Computed values

DFT (PBEsol) run on Al5NP2As2 (R3m) finished: energy of formation = -0.46 eV per atom
rev-vdW-DF2 run on AlB7As8 (Fmm2) (remark: doubtful: it includes the strain energy of another functional's geometry) finished: energy of formation = 0.51 eV per atom
DFT (PBE) run on TiHfSr2O6 (Pmm2) (remark: doubtful: it includes the strain energy of another functional's geometry) finished: energy of formation = -3.32 eV per atom
DFT-LDA run on BiSbSTe2 (R3m) (remark: doubtful: it includes the strain energy of another functional's geometry) finished: energy of formation = -0.25 eV per atom
DFT (PBE) run on Bi2Hf3S3 (P-62m) (remark: doubtful: it includes the strain energy of another functional's geometry) finished: energy of formation = -0.80 eV per atom
PW91 run on In2CuAg5 (Pmm2) finished: energy of formation = 0.00 eV per atom
DFT (r2SCAN) run on Mg2SbBr (R-3m) finished: energy of formation = -0.82 eV per atom
LAK run on PbVO4 (Cmmm) (remark: not the ground state; doubtful: it includes the strain energy of another functional's geometry) finished: energy of formation = -1.83 eV per atom